Simulation summary

crystal; space group; case; theory; result
thallium scandium telluride (TlScTe₂); R3̄m; temperature: 600, bands: hse06, carriers: electrons, doping: 19; strained cells' levels (r²SCAN, without spin-orbit coupling); conduction-band deformation potential 1.2 eV
GaZrS3; P3m1; -; r²SCAN+rVV10; cell volume per atom 23 A^3/atom
CNOF₅; Cm; -; rev-vdW-DF2; "D_calc 1.86 g/cc; energy relative to competing phases 14 meV per atom"
tetragonal LiInO₂; -; -; r2SCAN; "hole effective mass in the heaviest direction 44.148 m_0; vertical energy spacing from the valence band edge to the next band below 0.20 eV"